| crystal | symmetry | method | cell volume per atom [Å³/atom] |
|---|---|---|---|
| Mn₂SiF₈ | C2/m | r2SCAN+U | 11 |
| Pt₆CrW | P4/mmm | r2SCAN | 15 |
| Co₄YSi | P-6m2 | r2SCAN | 14 |
| CuNiFe₂ | Pmmm | r2SCAN | 11 |
| USr₃S₇ | Imm2 | r2SCAN+rVV10 | 25 |
| Y10Sn3Te3 | P-62m | r2SCAN | 28 |
| InCu₂Pd₆ | C2/m | r2SCAN | 15 |
| LaAu4Sn6 | I-42m | r2SCAN | 26 |
| ZnAuYCa | F-43m | r2SCAN | 23 |
| Ti5TaPt2 | P-4m2 | r2SCAN | 16 |
| Np₃PaRb₂O₁₂ | P1 | r2SCAN | 20 |
| Pd₂CoTa | Amm2 | r2SCAN | 14 |
| Fe₂Mn | Immm | r2SCAN | 12 |
| Y3Mg3Pt2Ag | P-62m | r2SCAN | 22 |
| TiBiS₂ | P2/c | r2SCAN | 22 |
| V₃Ta₂P₂ | C2/m | r2SCAN | 14 |